PbFCl-type YOCl, neutral missing Cl atom (v_Cl), 24-atom cell, from the pure elements; PBEsol; defect formation enthalpy ΔHf 4.10 eV
Al10CuMo (P-1, triclinic), neutral B at an interstitial site (B_i), 36-atom cell, from the pure elements; r²SCAN; defect formation enthalpy ΔHf 1.01 eV